Calculated properties

compound & symmetry & system & functional & remark & calculated bandgap [eV] \\
\hline
Sr2Ca2MgCdP4 & Cm & +1% uniaxial strain along [100] & DFT (PBEsol) & - & 1.00 \\
Ti2W3 & R-3m & - & MN15-L & - & 0.00 \\
W$_{2}$MoSe$_{6}$ & P-6m2, no. 187 & - & GFN1-xTB (tight binding) & doubtful: it relaxed to a cell whose proportions differ from the given one's by over 8% & 1.18 \\
Pb$_{2}$PtO$_{2}$F$_{2}$ & I4/mmm, no. 139 & - & DFT (PBEsol) & - & 0.00 \\
VHf$_{2}$SSe$_{5}$ & Cm, no. 8 & - & HSE06+D3(BJ) & - & 0.00 \\
Co2IrNi3Ga2 & P-4m2 & +1.5% biaxial strain in the (001) plane, other dimensions held & AM05 & - & 0.00 \\
GeBiSbTe4 & - & sheet & GW (G0W0 from r2SCAN) & - & 0.83 \\
AgMnTiSe$_{4}$ & C2/m, no. 12 & at the lattice parameters of AgMnTiS$_{4}$ & HISS & - & 0.00 \\
SbInO$_{3}$ & Pnma, no. 62 & - & sX-LDA & - & 2.64 \\
Mo2WRu4Co & C2/m & at 2.5 GPa & r2SCAN meta-GGA & - & 0.00 \\
carbon dioxide & Pbcn, no. 60 & - & r2SCAN+D3(BJ) & - & 7.34 \\
C$_{17}$H$_{22}$B$_{10}$ & P-1, no. 2 & under 4 GPa pressure & HSE06+D3(BJ) & - & 2.34 \\